formula	space group	case	theory	result
Cd5 Hg6 Se4 Te8 Zn1	Fmm2, No. 42	[100], [010] shear strain component = +3.6%	PBEsol	strain energy 1.077 meV/atom; shear stress 0.310 GPa
Mo1 O8 Sr1 V2	C2/m, No. 12	-1.5% isotropic strain within the (010) plane	MACE-MPA-0 (machine-learned potential)	strain energy 2.310 meV/atom; average in-plane normal stress (+ tensile, − compressive) -1.585 GPa
Si2N2O	Cmc21	+1.2% shear strain between [100] and [001]	r²SCAN	strain energy 0.369 meV/atom; shear stress 0.766 GPa
Os2 Pu1	P6_3/mmc, No. 194	[1-100], [11-20] shear strain component = +1.5%	PET-OMat-S (machine-learned potential)	strain energy 0.547 meV/atom; shear stress 0.640 GPa